Relaxed structures from a DFT study of interstitial Si in InAl3As4 (P-43m)

They can include metastable forms and reference structures, such as a clean host or a free molecule. Learned potentials proposed many of the starting structures, and made any amorphous part.

A periodic cell (Al18As24In6Si, charge -1, atomic moments summing to 0.4 μB), relaxed in r2SCAN with forces of up to 0.17 eV/Å left:
49
Lattice="-5.7807 -5.7807 5.7807 -5.7807 5.7807 5.7807 -5.7807 0 -11.5614" pbc="T T T"
In -5.803 0.013 -11.535
As -7.323 1.567 -7.314
Al -8.684 -2.788 -5.904
In -5.793 0.047 -5.818
Al -8.661 2.911 -5.726
As -10.068 -4.101 -4.425
As -7.292 -1.473 -4.346
As -10.065 1.443 -4.314
Al -11.747 2.73 -3.053
Al -11.573 -2.863 -2.926
Al -5.8 -2.833 -2.938
Al -8.678 -0.021 -2.895
Al -2.885 0.002 -2.932
Al -5.818 2.926 -2.82
Si -10.663 4.656 -2.272
As -7.294 -4.181 -1.554
As -4.296 -1.487 -1.578
As -10.08 -1.5 -1.511
As -13.135 1.449 -1.517
As -7.299 1.46 -1.472
As -15.801 -1.494 -1.416
As -9.112 4.73 -0.553
Al -8.705 -2.883 0.001
In -11.615 -0.045 -0.002
In -5.773 -0.041 -0.001
Al -8.486 2.662 0.331
As -10.111 -4.213 1.544
As -7.315 -1.508 1.505
As -4.27 1.491 1.496
As -13.109 -1.478 1.576
As -10.123 1.399 1.583
As -7.124 4.176 1.75
Al -2.864 0.005 2.83
Al -14.547 0.148 2.803
Al -5.801 -2.907 2.857
Al -8.704 -0.061 2.942
Al -5.654 2.814 3.052
As -4.289 -1.467 4.162
As -7.303 -4.264 4.267
As -10.1 -1.507 4.346
As -7.3 1.45 4.295
Al -8.774 2.852 5.691
Al -8.689 -2.896 5.784
In -5.784 -0.067 5.761
In -11.725 -0.046 5.776
As -10.129 1.473 7.236
As -7.406 4.221 7.157
As -7.326 -1.497 7.284
Al -8.743 -0.014 8.653

A periodic cell (Al18As24In6Si, charge -1, atomic moments summing to 0.3 μB), relaxed in r2SCAN with forces of up to 0.10 eV/Å left:
49
Lattice="-5.7807 -5.7807 5.7807 -5.7807 5.7807 5.7807 -5.7807 0 -11.5614" pbc="T T T"
As -10.153 -1.575 -7.174
As -7.775 1.386 -7.207
In -5.677 0.287 -6.063
Al -8.562 -2.822 -5.766
In -11.629 -0.035 -5.676
Al -8.849 2.951 -5.727
As -9.846 -4.367 -4.382
As -7.132 -1.351 -4.409
As -10.149 1.517 -4.203
Al -8.473 0.156 -2.994
Al -2.944 -0.002 -2.882
Al -11.62 2.916 -2.858
Al -10.539 -3.211 -2.39
Si -12.691 -2.313 -2.213
As -10.051 4.286 -1.557
As -7.26 -4.25 -1.534
As -4.324 -1.506 -1.513
As -13.113 1.537 -1.539
As -7.223 1.639 -1.513
As -9.505 -1.271 -1.373
In -11.707 -0.311 -0.342
In -5.872 -0.009 -0.036
Al -8.751 2.876 0.008
Al -8.505 -2.87 0.104
In -0.117 0.079 0.094
As -10.189 1.42 1.375
As -10.022 -4.224 1.503
As -13.055 -1.577 1.496
As -4.418 1.504 1.51
As -7.355 4.28 1.508
As -1.595 -1.486 1.551
As -7.252 -1.442 1.636
Al -11.55 2.907 2.791
Al -11.503 -2.832 2.876
Al -14.359 -0.052 2.869
Al -3.147 -0.098 2.866
Al -8.738 0.098 2.864
Al -5.878 2.913 2.938
Al -5.864 -2.883 3.001
As -7.401 -4.264 4.327
As -10.073 -1.431 4.257
As -7.344 1.507 4.341
As -4.437 4.354 4.324
Al -8.839 -2.897 5.775
In -11.606 0.002 5.786
Al -8.744 2.912 5.806
As -7.601 -1.426 7.256
As -10.197 1.585 7.304
Al -8.847 0.09 8.702

A periodic cell (Al18As24In6Si, charge +1, atomic moments summing to 0.5 μB), relaxed in r2SCAN with forces of up to 0.17 eV/Å left:
49
Lattice="-5.7807 -5.7807 5.7807 -5.7807 5.7807 5.7807 -5.7807 0 -11.5614" pbc="T T T"
As -7.308 1.507 -7.519
As -9.971 4.216 -7.242
In -5.69 -0.109 -6.257
Al -8.663 -2.847 -5.839
Al -8.548 2.769 -5.739
As -10.012 -4.253 -4.318
As -7.257 -1.448 -4.259
Si -6.896 1.093 -4.314
As -10.066 1.438 -4.289
As -13.027 4.271 -4.309
As -4.348 1.45 -4.207
Al -11.55 -2.863 -3
Al -14.453 -0.014 -2.87
Al -11.564 2.843 -2.945
Al -5.773 -2.869 -2.828
Al -8.749 -0.01 -2.752
Al -2.907 -0.028 -2.8
As -9.893 4.125 -1.62
As -7.316 -4.262 -1.483
As -10.122 -1.556 -1.47
As -13.053 1.514 -1.508
As -4.279 -1.526 -1.434
As -7.306 1.503 -1.365
Al -8.735 -2.915 0.023
In -17.285 -0.019 -0.04
In -11.559 0.031 0.005
In -5.811 -0.056 0.062
Al -8.646 2.892 0.147
As -13.015 -1.498 1.52
As -7.351 -1.548 1.538
As -4.318 1.512 1.484
As -10.091 1.508 1.554
As -7.271 4.327 1.57
Al -14.406 0.031 2.845
Al -2.933 -0.033 2.776
Al -5.803 -2.911 2.898
Al -8.678 0.01 2.918
Al -5.75 2.913 2.922
Al -11.557 -2.825 3.043
As -4.281 -1.498 4.227
As -7.289 -4.28 4.305
As -10.033 -1.461 4.349
As -7.28 1.521 4.26
In -5.79 -0.012 5.722
Al -8.667 -2.894 5.809
In -11.569 0.039 5.815
Al -8.648 2.857 5.805
As -7.288 -1.466 7.257
As -10.049 1.508 7.319

A periodic cell (Al18As24In6Si, charge +3, atomic moments summing to 0.5 μB), relaxed in r2SCAN:
49
Lattice="-5.7807 -5.7807 5.7807 -5.7807 5.7807 5.7807 -5.7807 0 -11.5614" pbc="T T T"
Al -8.646 -0.027 -8.634
As -7.285 1.486 -7.272
As -10.027 4.269 -7.246
Al -8.693 -2.932 -5.767
In -5.799 -0.028 -5.79
Al -8.66 2.851 -5.774
In -11.548 5.751 -5.761
In -11.452 -0.143 -5.664
As -10.068 -4.298 -4.269
As -7.319 -1.51 -4.304
As -10.057 1.499 -4.264
As -13.088 -1.533 -4.249
As -13.044 4.276 -4.242
Al -11.567 -2.932 -2.882
Al -5.935 -2.91 -2.884
Al -14.437 -0.031 -2.859
Al -8.694 -0.034 -2.906
Al -2.898 0.117 -2.881
Al -11.571 2.854 -2.884
Al -5.795 2.864 -2.905
As -7.348 -4.325 -1.482
As -10.04 -1.539 -1.516
As -4.289 -1.524 -1.487
As -13.077 1.501 -1.497
As -7.288 1.463 -1.543
As -10.09 4.267 -1.524
In -11.679 -0.146 -0.107
Al -8.68 2.88 -0.128
Al -8.707 -2.919 0.006
In -5.883 0.074 0.103
As -10.095 -4.288 1.486
As -7.274 -1.587 1.496
As -13.087 -1.533 1.538
As -10.073 1.463 1.506
As -4.225 1.452 1.504
As -7.276 4.264 1.506
Al -5.779 -2.917 2.925
Al -8.675 -0.163 2.903
Al -14.488 -0.028 2.876
Si -8.675 2.856 2.888
Al -5.638 2.869 2.905
As -7.26 -4.29 4.313
As -10.072 -1.596 4.304
As -4.263 -1.537 4.263
As -7.279 1.465 4.292
In -11.459 0.077 5.688
Al -8.645 -2.922 5.8
Al -8.666 2.876 5.927
As -10.066 1.466 7.342

A periodic cell (Al18As24In6Si, charge +4), relaxed in HSE06:
49
Lattice="-5.7807 -5.7807 5.7807 -5.7807 5.7807 5.7807 -5.7807 0 -11.5614" pbc="T T T"
Al -8.586 -0.1 -8.723
As -9.984 -1.522 -7.298
As -7.123 1.544 -7.304
In -11.397 0.12 -5.91
Al -8.59 -2.846 -5.776
In -11.637 -5.661 -5.669
In -5.593 -0.124 -5.648
Al -8.596 2.953 -5.648
As -12.898 -1.522 -4.252
As -9.993 1.498 -4.255
As -12.988 4.206 -4.296
As -9.983 -4.243 -4.242
As -7.243 -1.512 -4.249
Si -11.386 -2.881 -2.887
Al -8.605 -0.002 -2.9
Al -2.854 -0.003 -2.916
Al -11.492 2.887 -2.862
Al -14.379 0.125 -2.842
As -7.204 -4.265 -1.494
As -15.825 -1.464 -1.459
As -10.02 -1.524 -1.513
As -4.192 -1.517 -1.528
As -12.984 1.525 -1.454
As -7.264 1.524 -1.508
As -9.985 4.265 -1.521
In -5.858 -0.137 -0.14
Al -8.601 -2.932 -0.003
In -11.507 -0.004 0.021
Al -8.636 2.874 0.015
As -10.005 -4.235 1.522
As -7.25 -1.523 1.516
As -10.001 1.489 1.501
As -4.258 1.476 1.474
As -7.261 4.291 1.478
As -12.992 -1.457 1.557
Al -5.695 -2.891 2.838
Al -11.511 -2.892 2.92
Al -8.645 -0.024 2.866
Al -11.491 2.868 2.886
Al -5.881 2.894 2.891
Al -14.373 0.018 2.962
As -7.201 -4.287 4.2
As -10 -1.5 4.288
As -7.301 1.478 4.279
Al -8.597 -2.932 5.658
In -11.514 -0.015 5.775
Al -8.649 2.88 5.774
As -9.996 1.477 7.261
Al -8.675 -2.883 8.672

A periodic cell (Al18As24In6Si, charge +3, net moment 1 μB), relaxed in HSE06:
49
Lattice="-5.7807 -5.7807 5.7807 -5.7807 5.7807 5.7807 -5.7807 0 -11.5614" pbc="T T T"
Al -8.612 -0.104 -8.691
As -9.997 -1.554 -7.292
As -7.149 1.515 -7.286
In -11.389 0.082 -5.865
Al -8.591 -2.86 -5.769
In -11.628 -5.666 -5.676
In -5.603 -0.094 -5.702
Al -8.598 2.933 -5.663
As -12.925 -1.498 -4.264
As -7.229 -1.499 -4.269
As -12.998 4.219 -4.283
As -9.984 -4.255 -4.24
As -9.985 1.511 -4.245
Si -11.389 -2.875 -2.874
Al -8.591 0.002 -2.901
Al -2.849 -0.006 -2.911
Al -14.388 0.124 -2.863
Al -11.494 2.891 -2.866
As -7.209 -4.264 -1.503
As -15.826 -1.45 -1.452
As -9.991 -1.511 -1.507
As -4.191 -1.526 -1.532
As -12.988 1.528 -1.463
As -7.24 1.509 -1.506
As -9.969 4.253 -1.523
In -5.827 -0.131 -0.116
Al -8.603 -2.932 0.002
In -11.501 -0.004 0.006
Al -8.618 2.87 0.008
As -10.001 -4.254 1.522
As -12.985 -1.465 1.54
As -7.257 -1.519 1.514
As -9.998 1.494 1.492
As -4.273 1.465 1.465
As -7.25 4.292 1.479
Al -11.511 -2.896 2.905
Al -5.724 -2.893 2.853
Al -14.368 0.007 2.946
Al -8.639 -0.008 2.868
Al -11.494 2.875 2.875
Al -5.867 2.89 2.9
Al -2.898 2.89 2.891
As -7.226 -4.275 4.225
As -10.015 -1.487 4.265
As -7.275 1.467 4.296
Al -8.618 -2.897 5.672
In -11.51 -0.004 5.773
Al -8.636 2.88 5.774
As -10.009 1.503 7.264

A periodic cell (Al18As24In6Si, charge +2), relaxed in HSE06 with forces of up to 0.11 eV/Å left:
49
Lattice="-5.7807 -5.7807 5.7807 -5.7807 5.7807 5.7807 -5.7807 0 -11.5614" pbc="T T T"
As -10.057 4.264 -7.28
As -10.067 -1.543 -7.249
As -7.369 1.411 -7.21
Al -8.555 -3.021 -5.901
In -5.758 -0.029 -5.777
Al -8.694 2.886 -5.764
As -10.063 -4.279 -4.283
As -13.027 -1.53 -4.3
Si -10.079 -1.527 -4.306
As -7.302 -1.537 -4.266
As -10.069 1.437 -4.287
Al -2.906 -0.012 -2.906
Al -11.554 2.886 -2.915
Al -11.687 -3.018 -2.783
Al -8.572 0.091 -2.784
As -12.996 1.407 -1.591
As -7.279 -4.305 -1.498
As -10.051 -1.547 -1.522
As -4.299 -1.505 -1.53
As -10.061 4.259 -1.527
As -7.22 1.568 -1.436
Al -8.639 -2.937 0.008
In -11.561 -0.035 0.013
In -5.764 -0.023 0.019
Al -8.682 2.911 0.016
As -10.07 -4.282 1.499
As -13.078 -1.528 1.505
As -7.284 -1.52 1.505
As -10.066 1.495 1.483
As -4.274 1.497 1.517
As -7.293 4.29 1.496
Al -11.535 -2.873 2.89
Al -5.807 -2.93 2.893
Al -14.429 -0.011 2.908
Al -8.702 -0.027 2.858
Al -2.917 -0.034 2.884
Al -11.559 2.837 2.916
Al -5.777 2.919 2.853
As -7.397 1.604 4.169
As -7.308 -4.298 4.261
As -10.04 -1.51 4.292
In -5.932 0.126 5.619
In -5.819 5.766 5.744
Al -8.672 -2.931 5.764
In -11.548 -0.014 5.786
Al -8.716 2.921 5.786
As -10.053 1.501 7.29
As -7.289 4.266 7.288
Al -8.687 -0.035 8.643

A periodic cell (Al18As24In6Si, charge +1, net moment 1 μB), relaxed in HSE06 with forces of up to 0.22 eV/Å left:
49
Lattice="-5.7807 -5.7807 5.7807 -5.7807 5.7807 5.7807 -5.7807 0 -11.5614" pbc="T T T"
As -7.359 1.444 -7.251
Al -8.623 -2.937 -5.976
In -5.808 -0.023 -5.773
Al -8.7 2.874 -5.759
Si -9.993 -1.661 -4.358
As -10.045 -4.294 -4.264
As -13.014 -1.534 -4.318
As -10.069 1.428 -4.29
As -13.033 4.273 -4.3
As -7.296 -1.558 -4.235
As -4.316 1.457 -4.241
Al -2.9 -0.024 -2.881
Al -11.547 2.872 -2.921
Al -5.794 2.883 -2.88
Al -11.611 -2.935 -2.752
Al -8.667 0.005 -2.761
As -13.004 1.419 -1.567
As -7.311 -4.283 -1.455
As -15.816 -1.511 -1.512
As -4.281 -1.51 -1.491
As -7.279 1.534 -1.453
As -10.086 4.254 -1.497
As -10.071 -1.534 -1.36
In -5.779 -0.007 0.01
Al -8.693 2.902 0.027
Al -8.683 -2.933 0.088
In -11.59 -0.006 0.095
As -13.115 -1.53 1.538
As -7.297 -1.5 1.503
As -10.075 1.527 1.533
As -4.274 1.542 1.464
As -7.293 4.284 1.502
Al -5.796 -2.922 2.808
Al -2.895 0.012 2.792
Al -8.698 -0.009 2.871
Al -5.769 2.916 2.858
Al -14.448 -0.013 2.952
Al -11.568 2.854 2.963
As -4.284 -1.507 4.108
As -7.284 -4.274 4.236
As -7.346 1.571 4.194
As -10.058 -1.514 4.262
In -5.844 0.049 5.602
Al -8.658 -2.895 5.737
In -11.556 -0.026 5.772
Al -8.676 2.901 5.785
As -10.037 1.472 7.26
Al -8.655 -0.039 8.625
In -11.572 0.005 11.504

A periodic cell (Al18As24In6Si), relaxed in HSE06:
49
Lattice="-5.7807 -5.7807 5.7807 -5.7807 5.7807 5.7807 -5.7807 0 -11.5614" pbc="T T T"
As -7.301 1.511 -7.432
In -5.482 0.19 -6.123
Al -8.597 -2.686 -5.863
Al -8.712 2.778 -5.907
In -11.515 -5.739 -5.73
As -7.155 -1.286 -4.461
As -10.117 -3.918 -4.415
As -10.085 1.465 -4.343
Al -5.744 -2.667 -3.01
Al -8.653 -0.009 -2.969
Al -11.72 2.675 -2.962
Al -11.652 -2.725 -2.936
Al -2.811 0.038 -2.889
Al -5.728 2.767 -2.917
Al -8.742 4.803 -2.868
Si -9.306 -4.591 -2.283
As -7.184 -3.89 -1.476
As -10.094 -1.404 -1.524
As -4.222 -1.427 -1.531
As -13.25 1.446 -1.515
As -7.285 1.462 -1.53
As -10.28 3.741 -1.349
Al -8.693 -2.726 0.043
In -5.776 -0.007 -0.007
In -11.619 0.092 -0.013
Al -8.659 2.692 0.099
As -12.94 -1.766 1.311
As -7.316 4.285 1.438
As -9.955 -4.28 1.487
As -4.301 1.545 1.465
As -7.309 -1.398 1.566
As -10.122 1.462 1.611
Al -2.913 0.024 2.791
Al -5.821 2.913 2.849
Al -5.81 -2.846 2.862
Al -8.713 0.011 2.971
As -4.285 -1.445 4.18
As -7.245 -4.238 4.302
As -10.122 -1.523 4.261
As -7.319 1.553 4.259
As -4.333 4.273 4.267
In -11.659 0.045 5.67
In -5.817 -0.004 5.702
Al -8.701 -2.858 5.764
Al -8.687 2.927 5.755
As -7.393 -1.392 7.234
As -10.153 1.546 7.205
As -7.274 4.273 7.269
Al -8.835 0.016 8.612

A periodic cell (Al18As24In6Si, charge -1, net moment 1 μB), relaxed in HSE06:
49
Lattice="-5.7807 -5.7807 5.7807 -5.7807 5.7807 5.7807 -5.7807 0 -11.5614" pbc="T T T"
As -7.319 1.51 -7.435
In -5.275 0.331 -6.322
Al -8.722 2.769 -5.89
Al -8.579 -2.668 -5.836
In -11.505 -5.744 -5.7
As -7.102 -1.198 -4.548
As -10.118 -3.911 -4.39
As -10.087 1.441 -4.33
Al -5.766 -2.597 -3.051
Al -8.631 -0.054 -2.984
Al -11.716 2.676 -2.957
Al -11.682 -2.715 -2.935
Al -2.789 0.031 -2.868
Al -5.737 2.776 -2.938
Al -8.339 4.676 -2.508
Si -9.166 -4.702 -2.383
As -7.225 -3.718 -1.459
As -10.118 -1.398 -1.516
As -4.223 -1.425 -1.53
As -13.278 1.453 -1.525
As -7.309 1.469 -1.536
As -10.285 3.737 -1.359
In -5.792 -0.001 -0.024
In -11.656 0.087 -0.006
Al -8.728 -2.66 0.115
Al -8.703 2.696 0.11
As -12.945 -1.794 1.286
As -9.939 -4.296 1.511
As -4.311 1.536 1.475
As -7.33 4.255 1.469
As -7.299 -1.365 1.602
As -10.162 1.459 1.635
Al -5.795 -2.875 2.838
Al -2.915 0.01 2.795
Al -5.824 2.91 2.871
Al -8.735 0.024 2.994
As -4.29 -1.464 4.183
As -7.23 -4.234 4.321
As -10.113 -1.541 4.264
As -7.34 1.564 4.279
As -4.33 4.278 4.272
In -11.884 -0.041 5.472
In -5.821 -0.004 5.694
Al -8.702 -2.864 5.779
Al -8.742 2.9 5.786
As -10.268 1.461 7.113
As -7.405 -1.374 7.235
As -7.291 4.255 7.266
Al -8.885 0.047 8.583

A periodic cell (Al18As24In6Si, charge -2), relaxed in HSE06:
49
Lattice="-5.7807 -5.7807 5.7807 -5.7807 5.7807 5.7807 -5.7807 0 -11.5614" pbc="T T T"
Al -8.512 -0.022 -8.63
As -10.056 4.156 -7.26
As -9.922 -1.42 -7.217
As -7.199 1.5 -7.224
Al -8.743 -2.967 -5.685
In -11.564 -0.107 -5.692
In -5.736 -0.034 -5.692
Al -8.669 2.845 -5.73
As -10.3 -4.448 -4.465
As -7.266 -1.584 -4.251
As -10.057 1.466 -4.249
As -13.039 4.172 -4.219
As -13.084 -1.484 -4.11
Al -11.501 -2.96 -2.929
Al -8.639 -0.033 -2.934
Al -11.533 2.844 -2.819
Al -14.447 -0.028 -2.721
As -10.062 -1.47 -1.572
As -7.224 1.43 -1.58
As -7.422 -4.356 -1.536
As -13.067 1.51 -1.407
As -10.03 4.228 -1.435
As -4.384 -1.921 -1.349
Al -8.678 -2.828 -0.062
In -11.607 -0.101 0.009
In -5.702 -0.037 -0.049
Al -8.705 2.639 -0.042
As -10.281 -3.928 1.419
As -7.256 -1.483 1.499
As -10.084 1.347 1.527
As -4.099 1.364 1.453
As -7.176 3.695 1.48
As -13.183 -1.469 1.554
Al -8.29 -4.67 2.543
Al -14.642 0.049 2.823
Al -5.631 -2.745 2.919
Al -5.622 2.58 2.931
Al -11.638 2.683 2.887
Al -11.613 -2.676 3.019
Al -8.729 -0.126 3.012
Si -8.221 4.693 3.38
As -7.261 1.372 4.348
As -7.164 -3.728 4.489
As -10.317 -1.249 4.543
In -6.363 5.429 5.231
Al -8.795 -2.643 5.875
Al -8.652 2.673 5.938
In -12.241 0.362 6.462
As -10.045 1.399 7.456

A periodic cell (Al18As24In6Si, charge +4), relaxed in DD-RSH-CAM:
49
Lattice="-5.7807 -5.7807 5.7807 -5.7807 5.7807 5.7807 -5.7807 0 -11.5614" pbc="T T T"
Al -8.585 -0.099 -8.723
As -9.984 -1.522 -7.299
As -7.12 1.543 -7.304
In -11.4 0.119 -5.909
Al -8.591 -2.846 -5.776
In -11.635 -5.663 -5.67
In -5.597 -0.122 -5.65
Al -8.595 2.953 -5.65
As -12.896 -1.522 -4.253
As -9.993 1.499 -4.254
As -12.988 4.205 -4.296
As -9.983 -4.243 -4.243
As -7.245 -1.513 -4.248
Si -11.385 -2.882 -2.888
Al -8.606 -0.003 -2.9
Al -2.854 -0.003 -2.916
Al -11.492 2.887 -2.862
Al -14.378 0.122 -2.842
As -7.205 -4.263 -1.495
As -15.826 -1.464 -1.458
As -10.02 -1.524 -1.514
As -4.191 -1.517 -1.528
As -12.985 1.525 -1.454
As -7.266 1.525 -1.508
As -9.986 4.265 -1.522
In -5.856 -0.133 -0.137
Al -8.601 -2.931 -0.003
In -11.507 -0.004 0.021
Al -8.637 2.875 0.014
As -10.005 -4.233 1.523
As -7.25 -1.524 1.517
As -9.999 1.49 1.502
As -4.259 1.474 1.472
As -7.262 4.291 1.478
As -12.993 -1.457 1.558
Al -5.694 -2.89 2.838
Al -11.512 -2.892 2.921
Al -8.645 -0.025 2.866
Al -11.49 2.869 2.886
Al -5.88 2.893 2.891
Al -14.374 0.019 2.962
As -7.2 -4.287 4.198
As -9.999 -1.501 4.289
As -7.303 1.479 4.278
Al -8.595 -2.934 5.66
In -11.515 -0.014 5.775
Al -8.649 2.88 5.774
As -9.995 1.476 7.262
Al -8.674 -2.883 8.672

A periodic cell (Al18As24In6Si, charge +3, net moment 1 μB), relaxed in DD-RSH-CAM:
49
Lattice="-5.7807 -5.7807 5.7807 -5.7807 5.7807 5.7807 -5.7807 0 -11.5614" pbc="T T T"
Al -8.612 -0.104 -8.69
As -9.998 -1.556 -7.292
As -7.148 1.516 -7.288
In -11.39 0.082 -5.863
Al -8.592 -2.861 -5.769
In -11.627 -5.667 -5.677
In -5.606 -0.092 -5.703
Al -8.598 2.932 -5.665
As -12.925 -1.5 -4.263
As -7.231 -1.499 -4.268
As -12.998 4.218 -4.282
As -9.982 -4.255 -4.24
As -9.985 1.511 -4.243
Si -11.387 -2.875 -2.875
Al -8.591 0.002 -2.9
Al -2.85 -0.006 -2.911
Al -14.389 0.122 -2.864
Al -11.495 2.891 -2.866
As -7.209 -4.262 -1.504
As -15.826 -1.451 -1.453
As -9.989 -1.512 -1.507
As -4.19 -1.526 -1.533
As -12.989 1.528 -1.464
As -7.24 1.51 -1.505
As -9.969 4.253 -1.524
In -5.826 -0.129 -0.114
Al -8.603 -2.931 0.002
In -11.5 -0.004 0.005
Al -8.619 2.871 0.008
As -10.001 -4.253 1.522
As -12.987 -1.466 1.54
As -7.258 -1.519 1.515
As -9.998 1.495 1.492
As -4.272 1.466 1.465
As -7.251 4.292 1.48
Al -11.511 -2.896 2.904
Al -5.724 -2.893 2.853
Al -14.368 0.007 2.946
Al -8.64 -0.008 2.869
Al -11.494 2.876 2.875
Al -5.866 2.889 2.901
Al -2.897 2.89 2.891
As -7.227 -4.275 4.223
As -10.014 -1.488 4.264
As -7.277 1.467 4.296
Al -8.617 -2.896 5.673
In -11.51 -0.003 5.773
Al -8.636 2.88 5.774
As -10.008 1.504 7.264

A periodic cell (Al18As24In6Si, charge +2), relaxed in DD-RSH-CAM:
49
Lattice="-5.7807 -5.7807 5.7807 -5.7807 5.7807 5.7807 -5.7807 0 -11.5614" pbc="T T T"
As -10.056 4.264 -7.281
As -10.066 -1.545 -7.246
As -7.372 1.41 -7.209
Al -8.553 -3.023 -5.902
In -5.759 -0.03 -5.777
Al -8.696 2.885 -5.763
As -10.062 -4.276 -4.282
As -13.025 -1.531 -4.299
Si -10.077 -1.529 -4.304
As -7.305 -1.538 -4.265
As -10.067 1.434 -4.286
Al -2.906 -0.012 -2.906
Al -11.553 2.885 -2.917
Al -11.687 -3.019 -2.781
Al -8.571 0.09 -2.782
As -12.995 1.406 -1.594
As -7.28 -4.304 -1.499
As -10.05 -1.548 -1.525
As -4.298 -1.506 -1.532
As -10.06 4.258 -1.53
As -7.22 1.57 -1.436
Al -8.639 -2.936 0.007
In -11.56 -0.037 0.011
In -5.764 -0.022 0.02
In -0.037 -0.014 -0.035
Al -8.682 2.912 0.015
As -10.069 -4.281 1.499
As -13.08 -1.529 1.506
As -7.285 -1.521 1.506
As -10.066 1.496 1.483
As -4.272 1.498 1.519
As -7.294 4.29 1.497
Al -11.534 -2.872 2.89
Al -5.807 -2.929 2.894
Al -14.43 -0.01 2.907
Al -8.702 -0.027 2.858
Al -2.919 -0.036 2.886
Al -11.56 2.837 2.915
Al -5.777 2.919 2.853
As -7.401 1.608 4.166
As -7.309 -4.297 4.261
As -10.039 -1.51 4.292
In -5.934 0.128 5.618
Al -8.67 -2.93 5.765
In -11.548 -0.013 5.787
Al -8.717 2.922 5.786
As -10.052 1.502 7.292
As -7.29 4.266 7.289
Al -8.686 -0.036 8.641

A periodic cell (Al18As24In6Si, charge +1, net moment 1 μB), relaxed in DD-RSH-CAM with forces of up to 0.21 eV/Å left:
49
Lattice="-5.7807 -5.7807 5.7807 -5.7807 5.7807 5.7807 -5.7807 0 -11.5614" pbc="T T T"
As -7.362 1.443 -7.251
Al -8.621 -2.939 -5.977
In -5.81 -0.024 -5.772
Al -8.701 2.873 -5.759
Si -9.992 -1.662 -4.357
As -10.043 -4.29 -4.263
As -13.011 -1.535 -4.317
As -10.068 1.426 -4.289
As -13.033 4.273 -4.299
As -7.3 -1.56 -4.234
As -4.316 1.457 -4.241
Al -2.9 -0.024 -2.88
Al -11.546 2.871 -2.921
Al -5.793 2.884 -2.88
Al -11.613 -2.938 -2.752
Al -8.664 0.006 -2.761
As -13.003 1.418 -1.57
As -7.312 -4.282 -1.455
As -15.815 -1.512 -1.512
As -4.279 -1.511 -1.492
As -7.278 1.536 -1.452
As -10.086 4.253 -1.498
As -10.069 -1.536 -1.366
In -5.779 -0.007 0.01
Al -8.693 2.903 0.027
Al -8.684 -2.933 0.088
In -11.589 -0.007 0.093
As -13.117 -1.531 1.539
As -7.299 -1.501 1.503
As -10.075 1.528 1.532
As -4.272 1.543 1.464
As -7.294 4.284 1.503
Al -5.796 -2.921 2.809
Al -2.897 0.011 2.793
Al -8.699 -0.009 2.871
Al -5.768 2.917 2.858
Al -14.449 -0.012 2.952
Al -11.569 2.855 2.964
As -4.283 -1.509 4.112
As -7.285 -4.273 4.236
As -7.349 1.574 4.191
As -10.057 -1.514 4.261
In -5.846 0.052 5.601
Al -8.656 -2.893 5.737
In -11.556 -0.025 5.772
Al -8.676 2.901 5.786
As -10.036 1.472 7.261
Al -8.655 -0.04 8.624
In -11.571 0.007 11.506

A periodic cell (Al18As24In6Si), relaxed in DD-RSH-CAM:
49
Lattice="-5.7807 -5.7807 5.7807 -5.7807 5.7807 5.7807 -5.7807 0 -11.5614" pbc="T T T"
As -7.302 1.51 -7.433
In -5.484 0.189 -6.121
Al -8.595 -2.684 -5.864
Al -8.711 2.777 -5.907
In -11.512 -5.739 -5.726
As -7.153 -1.283 -4.463
As -10.113 -3.915 -4.413
As -10.083 1.466 -4.342
Al -5.741 -2.664 -3.012
Al -8.653 -0.009 -2.969
Al -11.722 2.673 -2.962
Al -11.654 -2.723 -2.938
Al -2.808 0.038 -2.888
Al -5.729 2.766 -2.918
Al -8.742 4.803 -2.867
Si -9.306 -4.589 -2.282
As -7.185 -3.886 -1.48
As -10.093 -1.408 -1.525
As -4.22 -1.427 -1.531
As -13.253 1.444 -1.516
As -7.286 1.462 -1.531
As -10.282 3.738 -1.348
Al -8.691 -2.725 0.044
In -5.777 -0.008 -0.007
In -11.619 0.093 -0.014
Al -8.659 2.691 0.1
As -12.939 -1.766 1.31
As -7.316 4.285 1.438
As -9.954 -4.281 1.488
As -4.301 1.546 1.464
As -7.31 -1.397 1.569
As -10.121 1.461 1.613
Al -2.913 0.024 2.789
Al -5.821 2.913 2.848
Al -5.81 -2.845 2.862
Al -8.714 0.01 2.975
As -4.284 -1.445 4.178
As -7.243 -4.238 4.305
As -10.123 -1.526 4.26
As -7.319 1.554 4.26
As -4.333 4.272 4.267
In -11.662 0.046 5.666
In -5.817 -0.005 5.702
Al -8.701 -2.858 5.763
Al -8.687 2.927 5.756
As -7.396 -1.39 7.235
As -10.156 1.546 7.202
As -7.274 4.272 7.269
Al -8.84 0.016 8.611

A periodic cell (Al18As24In6Si, charge -1, net moment 1 μB), relaxed in DD-RSH-CAM:
49
Lattice="-5.7807 -5.7807 5.7807 -5.7807 5.7807 5.7807 -5.7807 0 -11.5614" pbc="T T T"
As -7.32 1.51 -7.436
In -5.282 0.326 -6.316
Al -8.723 2.769 -5.891
Al -8.576 -2.665 -5.838
In -11.5 -5.744 -5.695
As -7.098 -1.193 -4.552
As -10.112 -3.908 -4.389
As -10.086 1.441 -4.329
Al -5.762 -2.594 -3.053
Al -8.63 -0.055 -2.984
Al -11.718 2.673 -2.958
Al -11.682 -2.714 -2.936
Al -2.784 0.031 -2.868
Al -5.736 2.775 -2.939
Al -8.343 4.671 -2.509
Si -9.163 -4.702 -2.383
As -7.225 -3.712 -1.462
As -10.117 -1.401 -1.517
As -4.221 -1.424 -1.53
As -13.282 1.452 -1.527
As -7.311 1.472 -1.538
As -10.289 3.732 -1.357
In -5.794 -0.002 -0.025
In -11.656 0.09 -0.007
Al -8.727 -2.66 0.117
Al -8.703 2.695 0.113
As -12.945 -1.793 1.284
As -9.938 -4.298 1.513
As -4.311 1.536 1.474
As -7.327 4.256 1.468
As -7.3 -1.363 1.606
As -10.162 1.457 1.639
Al -5.795 -2.875 2.838
Al -2.915 0.009 2.793
Al -5.823 2.909 2.87
Al -8.736 0.024 2.999
As -4.289 -1.465 4.181
As -7.227 -4.235 4.324
As -10.114 -1.543 4.266
As -7.34 1.566 4.281
As -4.33 4.277 4.272
In -11.884 -0.036 5.469
In -5.82 -0.005 5.694
Al -8.701 -2.864 5.78
Al -8.743 2.899 5.786
As -10.273 1.46 7.11
As -7.408 -1.372 7.236
As -7.292 4.254 7.265
Al -8.89 0.047 8.582
